crystal & space group & case & theory & remark & electron effective mass [m_0] \\
\hline
PbTeO$_{3}$ & P2$_{1}$/c, No. 14 & - & DFT-PBEsol & - & 0.69 \\
ordered ZrPtSn$_{0.25}$Ge$_{0.25}$Si$_{0.5}$ & Pm, No. 6 & - & hybrid DFT (HSE06) & doubtful & 0.90 \\
CoTaSi & F$\bar{4}$3m, No. 216 & - & DFT (r2SCAN) & - & 1.49 \\
TePCl & P3m1, No. 156 & - & r²SCAN+D3(BJ) & - & 0.22 \\
Ga$_{4}$In$_{3}$P$_{6}$As & Cm, No. 8 & - & DFT (r2SCAN) & - & 0.09 \\
C18H16O4S2 & P21/c & at 2 GPa & optB86b-vdW & - & 7.41 \\
ScBiSn$_{2}$Se$_{2}$S$_{3}$ & Cm, No. 8 & +3.6% equibiaxial strain in (001) & OFR2 & - & 0.24 \\
Sc6WO12 & R-3 & +2% uniaxial strain along [1-100] & revTPSS & doubtful & 4.10 \\